First-principles data

Calculations on trigonal HfZrCTe [P-3m1] with MACE-MPA-0 (machine-learned potential) yield an E_form of -0.9 eV per atom. With r2SCAN+D4, we obtain for the (100) facet of tetragonal dilithium oxide (Li2O) [P42/mnm] (film thickness 10.7 Å) a calculated E_g^dir of 2.541 eV. With MACE-MPA-0 (machine-learned potential), we obtain for hexagonal VMo2CrN4 [P-6m2] a lowest Γ-point phonon frequency excluding acoustic modes (imaginary reported as negative) of 105.6 cm⁻¹. With r2SCAN+rVV10+SOC, we obtain for orthorhombic La4Pt3Pb [Pmm2] a calculated band gap of 0.0 eV. Calculations on a neutral In monovacancy in tetragonal HfPd6In [P4/mmm] (supercell of 32 atoms) with r2SCAN+SOC yield a mean density of states in a window of roughly ±0.4 eV centred on E_F of 0.609 states/eV per atom. Calculations on the (110) facet of monoclinic Pt3S2Se2Te2 [C2/m] (film thickness 11.0 Å) with r2SCAN yield a mean density of states in a window of roughly ±0.2 eV centred on E_F of 0.409 states/eV per atom. Calculations on a neutral Zn monovacancy (next to 10 Pt and 2 Zn) in orthorhombic Pt5Zn3 [Cmmm] (supercell of 32 atoms) with r2SCAN yield a mean outward NN displacement Δr around the defect of -0.028 Å and a maximum atomic displacement in the host lattice of 0.111 Å. With HSE06, we obtain for Bi substituting for Sn (next to 2 S and 4 Te) in TiSn3S4Te4 [C2] (1 in 6) a substitution energy of 0.2 eV.